{"compound": "D022 NbAl3", "space_group": "I4/mmm", "method": "r2SCAN+rVV10", "bulk modulus [GPa]": 138}
{"compound": "RhSn", "space_group": "P213", "method": "r2SCAN meta-GGA", "density ρ [g/cc]": 10.75, "energy relative to competing phases [meV atom⁻¹]": 27, "E_coh [eV/atom]": 4.81, "total density of states (TDOS) at EF [per eV per atom]": 0.22}
{"compound": "triclinic Ba8Pt8Te8SeO47", "space_group": "P1", "system": "(01-1) surface plane", "method": "r2SCAN meta-GGA", "remark": "may be polar", "surface energy per unit area [J m⁻²]": 0.95}
{"compound": "orthorhombic Y2FeGe4", "space_group": "Amm2", "method": "r2SCAN meta-GGA", "magnetic moment [μB per atom]": 0.00}
{"compound": "W23Rh48Si", "space_group": "Pm", "method": "DFT (PBEsol)", "density ρ [g/cc]": 15.09, "energy relative to competing phases [meV atom⁻¹]": 16, "total density of states (TDOS) at EF [per eV per atom]": 0.43}
{"compound": "tetragonal BaCu4Al8", "space_group": "I4/mmm", "method": "r2SCAN+rVV10", "elongation of the equilibrium crystal shape": 1.06, "flatness of the crystal's equilibrium form": 1, "percentage of total facet area from the dominant form in the equilibrium morphology [%]": 32, "area-weighted mean surface energy from the Wulff construction [J m⁻²]": 1.17, "formation energy of a 5-nanometer particle [eV/atom]": -0.064, "Wadell sphericity of the Wulff polyhedron": 0.96}
{"compound": "rhombohedral Ta6Ni7", "space_group": "R-3m", "method": "r2SCAN meta-GGA", "shear modulus [GPa]": 112, "modulus of elasticity in tension [GPa]": 288}
{"compound": "tetragonal ZnIn2SnP4", "space_group": "I-42m", "system": "(103) surface plane", "method": "r2SCAN+rVV10", "surface energy per unit area [J m⁻²]": 0.98}
{"compound": "orthorhombic ordered Ta0.5Nb1.5Ni", "space_group": "Fmm2", "method": "r2SCAN meta-GGA", "atomic volume [Å³ per atom]": 15.6}
{"compound": "weberite-type La3TaO7", "method": "B3LYP", "magnetic moment [μB per atom]": 0.00}
{"compound": "tetragonal HgBeTe2", "space_group": "I-42d", "method": "G₀W₀@r2SCAN", "calculated QP gap at the G0W0 level [eV]": 2.09}
{"compound": "monoclinic FeRhSb6", "space_group": "C2/m", "system": "(010) surface plane", "method": "r2SCAN+rVV10", "surface energy per unit area [J m⁻²]": 1.00}